DFT results

Within r²SCAN+rVV10, the band of the antisymmetric Si-O stretch of O bonded to two Si (one mode per cell) at the reacting site before the step O-SiMe3* + MoO2Cl2 → O-MoO2Cl* + SiMe3Cl (earlier: SiMe3(NMe2) binds at O-H and loses NMe2 as HNMe2) on α-cristobalite SiO2(101) surface with 4.9 single silanol groups per nm² (1.6 nm² surface cell) is found to have an average interatomic distance in the bonds that stretch of 1.626 Å and a longitudinal Cartesian force constant between the bonded atoms of 25.6 eV/Å². The band of the Mo-O stretch of O bonded to Mo (one mode per cell) at the reacting site after the step O-H* + MoO2Cl2 → O-MoO2Cl* + HCl on amorphous HfO2 with 6.7 OH per nm² (1.2 nm² cell) was studied in rev-vdW-DF2 (remark: one small patch, and a learned potential made the glass; the product may have lower forms), where its average interatomic distance in the bonds that stretch equals 1.692 Å. The band of the symmetric Mo-N stretch of NH2 bonded to two Mo (one mode per cell) at the reacting site before the step NH2* → NH* + H* (earlier: NH2 is adsorbed alone) on bare Mo(110) surface (1.1 nm² surface cell) was studied in r²SCAN+rVV10, where its average interatomic distance in the bonds that stretch equals 2.173 Å and its longitudinal Cartesian force constant between the bonded atoms equals 7.3 eV/Å². The band of the Si-H stretch of SiH bonded to three Si (2 modes per cell) beside the reacting site before the step SiH2Cl2(g) → SiH2Cl* + Cl* (at two bonded surface atoms (bare Si and bare Ge)) on otherwise H-covered Si(110) (1.3 nm² cell) was studied in r²SCAN+rVV10, where its average interatomic distance in the bonds that stretch equals 1.496 Å and its longitudinal Cartesian force constant between the bonded atoms equals 15.7 eV/Å². The band of the O-H stretch of weakly hydrogen-bonded OH bonded to Al (one mode per cell) at the reacting site after the step O-H* + HfCl4 → O-HfCl3* + HCl on a-Al2O3 terminated by OH at an areal density of 7.2 nm⁻² (1.1 nm² surface cell) was studied in DFT (PBEsol) (remark: one small patch, and a learned potential made the glass; other bonds also changed, which the equation doesn't show; the product may have lower forms), where its average interatomic distance in the bonds that stretch equals 0.974 Å. The band of the antisymmetric N-H stretch of NH2 bonded to Hf (one mode per cell) at the reacting site before the step N-Hf(NH2)(NEtMe)2* + NH3 → N-Hf(NH2)2(NEtMe)* + HNEtMe (earlier: Hf(NEtMe)4 binds at N-H and loses NEtMe as HNEtMe, then NH3 replaces the grafted group's NEtMe with NH2, releasing HNEtMe) on β-Si3N4(0001) with NH2 and NH coverages of 6.0 and 6.0 nm⁻² (1.5 nm² surface cell) was studied in r²SCAN+rVV10, where its average interatomic distance in the bonds that stretch equals 1.014 Å and its longitudinal Cartesian force constant between the bonded atoms equals 41.2 eV/Å².